First-principles data

compound & symmetry & case & method & remark & result \\
\hline
Ti₂Nb₅Mo₄ & I4/mmm, no. 139 & - & r2SCAN & - & calculated density 8.52 g/cm3; decomposition energy (negative if stable) 40 meV atom⁻¹; cohesive energy (E_coh) 5.89 eV atom⁻¹; total DOS at the Fermi energy 1.24 per eV per atom \\
ordered In₀.₂Al₀.₈Sb & Imm2, no. 44 & (0 1 0) facet & r2SCAN+rVV10 & - & surface energy γ 0.68 J/m^2 \\
Zn₂TaN₃ & Cmc2₁, no. 36 & - & r2SCAN's bands fitted to HSE06's (with spin-orbit coupling) & - & band gap used in the calculation (HSE06 with spin-orbit coupling) 3.48 eV \\
RbGaI₃ & P2₁/c, no. 14 & - & r2SCAN & - & modulus of rigidity (G) 3 GPa; elastic modulus 8 GPa \\
Ca₂PbSi₃O₉ & P1̄, no. 2 & - & r2SCAN & - & modulus of rigidity (G) 40 GPa; elastic modulus 102 GPa \\
TmIn(BO₃)₂ & R3̄, no. 148 & (101̄4) facet & r2SCAN & 4f levels left out & ionisation energy 6.80 eV \\
CuInSnSe4 & I-4 & - & HSE06 & - & lattice thermal conductivity κa at 300 K (Boltzmann transport, HSE06 hybrid functional) 3.71 W m-1 K-1; HSE06-BTE κl ∥ b at 300 K 3.71 W m-1 K-1; HSE06 κph(300 K) along the crystallographic c axis from the Peierls–Boltzmann equation 5.87 W m-1 K-1; phonon mean-free-path at a normalised accumulated thermal conductivity of 0.5 at 300 K (Peierls–Boltzmann equation, HSE06) 89.9 nm; κL,avg (300 K, isotopically pure, BTE, HSE06) 4.50 W m-1 K-1; τ_4ph⁻¹/τ_tot⁻¹ for heat-carrying phonons at T = 300 K (HSE06, Boltzmann equation) 15.8 % \\
sarcopside-type trinickel bis(orthophosphate) & P2₁/c, no. 14 & (1 0 1) facet & r2SCAN+U & - & surface energy γ 0.78 J/m^2 \\
Ba₁₀Bi₇Nb₃O₃₀ & P1̄, no. 2 & - & r2SCAN+rVV10 & - & highest AO figure of merit for longitudinal acoustic waves 12.76 10⁻¹⁵ s³/kg; largest Brillouin scattering figure of merit n⁷p²/ρv 894 10⁻⁹ m² s/kg; dn_avg/dP -1.50 10⁻³ per GPa \\
Ba₂Mn₂O₅ & Ama2, no. 40 & - & r2SCAN+U & - & maximum on-site magnetic moment 3.16 μB; saturation magnetization 0.00 T; E(lowest non-FM order) − E(FM) -86 meV per magnetic atom \\
Bi2Sb2Te3Se3 & R3m & - & HSE06+D3 & - & net spin moment 0.00 μB per atom \\
LaHfRh & P4/nmm, no. 129 & - & G₀W₀@HSE06 with spin-orbit coupling & - & E_inv (G0W0, negative for inverted bands) -1.64 eV; G₀W₀ margin of the topological class 0.08 eV \\
Hf₄ZrC₄ & P1̄, no. 2 & (1 2̄ 0) facet & r2SCAN & - & E_vac − EF 3.47 eV \\
Mn₃TeO₆ (trimanganese tellurate) & R3̄, no. 148 & - & r2SCAN & - & modulus of rigidity (G) 49 GPa; elastic modulus 130 GPa \\
Ti₃MoRh & Cmcm, no. 63 & - & r2SCAN & - & modulus of rigidity (G) 75 GPa; elastic modulus 190 GPa \\
LiScO₂ (lithium scandium oxide) & I4₁/amd, no. 141 & - & r2SCAN & - & net spin moment 0.00 μB per atom \\